DFT results

crystal  symmetry  system  theory  result
hexagonal dihafnium sulfide  No. 194  (101̄0) face  r2SCAN+rVV10  surface energy 2.08 J/m^2
rhombohedral PbAsO₃Br  No. 148  -  a calculation of effective masses (r2SCAN on HSE06+D3's structure, without spin-orbit coupling)  average hole effective mass 1.46 mₑ; DOS effective mass of electrons m_de 0.51 mₑ; electron effective mass in the lightest direction 0.44 mₑ; heaviest principal electron mass 0.73 mₑ; interband spacing to the next-higher band at the electron band edge 1.46 eV; DOS effective mass m_d* for holes 5.19 mₑ
Rh3Sn/Rh(111) at −1% strain, 60 °C, 100 Pa  -  -  RPBE  min. ΔE_ex with the 2nd layer 1.22 eV; barrier to reaction between OH and H 0.83 eV
triclinic Ca₂P₂F₁₃Cl  No. 2  site: Ca2  PBEsol, at the excited state's structure  Ce³⁺ 5d level depth below the CBM 1.60 eV
Si: silicon with 1 As added and 3 Si removed, in charge state −1, structure 17593b  -  -  Ours   (PBEsol)  energy relative to the starting structure -0.32 eV
La2OsSiAs  C2/m  (20-1) surface  DFT-r2SCAN  surface energy 0.78 J/m^2
trigonal CoNaS₂  No. 164  -  DFT-PBE  magnetic moment per atom 0.00 μB per atom
Ba2CdTeO6  Fm-3m  -  r2SCAN+rVV10  magnetic moment per atom 0.00 μB per atom
trigonal cesium nonachlorodithallate(III)  No. 164  -  r2SCAN+rVV10  magnetic moment per atom 0.00 μB per atom
orthorhombic titanium nitride fluoride  No. 59  -  r2SCAN+D4  enthalpy of formation -2.52 eV atom⁻¹
ThNi2  P4/nmm  -  DFT-PBE  enthalpy of formation -0.41 eV atom⁻¹
Sc3MgRu2  P4/mmm  (001) surface  DFT-r2SCAN  surface energy 0.82 J/m^2